Calculated properties

formula & symmetry & method & remark & result \\
\hline
YScIrZn & F-43m & r²SCAN & metallic, and in good metals electrons carry most of the heat & electron thermal conductivity ke at 300 K (WF law) 36 W/mK; ratio of bulk modulus to shear modulus 3.22; vl 4.31 km/s; transverse elastic wave velocity vt 2.02 km/s; average sound speed v_avg 2.28 km/s; Debye temperature TD 253 K; minimum lattice contribution to the thermal conductivity 0.65 W/mK \\
SnNi2Tm2 & P4/mbm & r²SCAN & metallic, and in good metals electrons carry most of the heat & electron thermal conductivity ke at 300 K (WF law) 29 W/mK; ratio of bulk modulus to shear modulus 2.44; vl 3.89 km/s; transverse elastic wave velocity vt 2.01 km/s; average sound speed v_avg 2.25 km/s; Debye temperature TD 252 K; minimum lattice contribution to the thermal conductivity 0.62 W/mK \\
ZnNiSc & Cmcm & r²SCAN & metallic, and in good metals electrons carry most of the heat & electron thermal conductivity ke at 300 K (WF law) 43 W/mK; ratio of bulk modulus to shear modulus 2.21; vl 5.49 km/s; transverse elastic wave velocity vt 2.92 km/s; average sound speed v_avg 3.26 km/s; Debye temperature TD 392 K; minimum lattice contribution to the thermal conductivity 1.0 W/mK \\
ordered Ta0.5Nb0.5W2Mo & P-4m2 & r²SCAN & metallic, and in good metals electrons carry most of the heat & electron thermal conductivity ke at 300 K (WF law) 130 W/mK; ratio of bulk modulus to shear modulus 2.25; vl 5.36 km/s; transverse elastic wave velocity vt 2.83 km/s; average sound speed v_avg 3.16 km/s; Debye temperature TD 372 K; minimum lattice contribution to the thermal conductivity 0.96 W/mK \\
InPd2Mg3 & P4/mmm & r²SCAN & metallic, and in good metals electrons carry most of the heat & electron thermal conductivity ke at 300 K (WF law) 110 W/mK; ratio of bulk modulus to shear modulus 2.80; vl 4.16 km/s; transverse elastic wave velocity vt 2.05 km/s; average sound speed v_avg 2.30 km/s; Debye temperature TD 261 K; minimum lattice contribution to the thermal conductivity 0.67 W/mK \\
In2PdNi3Zr2 & P-4m2 & r²SCAN & metallic, and in good metals electrons carry most of the heat & electron thermal conductivity ke at 300 K (WF law) 11 W/mK; ratio of bulk modulus to shear modulus 3.06; vl 4.95 km/s; transverse elastic wave velocity vt 2.36 km/s; average sound speed v_avg 2.66 km/s; Debye temperature TD 313 K; minimum lattice contribution to the thermal conductivity 0.85 W/mK \\
ordered La2AsSe0.75S0.25 & R-3m & r2SCAN+rVV10 & metallic, and in good metals electrons carry most of the heat & κe at 300 K (Wiedemann–Franz, r2SCAN) 35 W/mK; ratio of bulk modulus to shear modulus 1.76; vl 4.63 km/s; transverse elastic wave velocity vt 2.63 km/s; average sound speed v_avg 2.93 km/s; Debye temperature TD 285 K; minimum lattice contribution to the thermal conductivity 0.59 W/mK \\
Sn2Pd4YLa & P-6m2 & r²SCAN & metallic, and in good metals electrons carry most of the heat & electron thermal conductivity ke at 300 K (WF law) 32 W/mK; ratio of bulk modulus to shear modulus 2.63; vl 4.21 km/s; transverse elastic wave velocity vt 2.11 km/s; average sound speed v_avg 2.37 km/s; Debye temperature TD 256 K; minimum lattice contribution to the thermal conductivity 0.62 W/mK \\
AlRu2Sc3 & P4/mmm & r²SCAN & metallic, and in good metals electrons carry most of the heat & electron thermal conductivity ke at 300 K (WF law) 72 W/mK; ratio of bulk modulus to shear modulus 1.99; vl 5.86 km/s; transverse elastic wave velocity vt 3.22 km/s; average sound speed v_avg 3.59 km/s; Debye temperature TD 412 K; minimum lattice contribution to the thermal conductivity 1.0 W/mK \\
Mg3Ga & Pm-3m & r²SCAN & metallic, and in good metals electrons carry most of the heat & electron thermal conductivity ke at 300 K (WF law) 90 W/mK; ratio of bulk modulus to shear modulus 1.81; vl 5.26 km/s; transverse elastic wave velocity vt 2.97 km/s; average sound speed v_avg 3.30 km/s; Debye temperature TD 362 K; minimum lattice contribution to the thermal conductivity 0.84 W/mK \\
Ni4ErAs2 & P4_2/mnm & r²SCAN & metallic, and in good metals electrons carry most of the heat & electron thermal conductivity ke at 300 K (WF law) 19 W/mK; ratio of bulk modulus to shear modulus 2.36; vl 5.18 km/s; transverse elastic wave velocity vt 2.70 km/s; average sound speed v_avg 3.02 km/s; Debye temperature TD 376 K; minimum lattice contribution to the thermal conductivity 1.0 W/mK \\
InPd2Y2 & P4/mbm & r²SCAN & metallic, and in good metals electrons carry most of the heat & electron thermal conductivity ke at 300 K (WF law) 19 W/mK; ratio of bulk modulus to shear modulus 2.59; vl 4.27 km/s; transverse elastic wave velocity vt 2.16 km/s; average sound speed v_avg 2.42 km/s; Debye temperature TD 257 K; minimum lattice contribution to the thermal conductivity 0.61 W/mK \\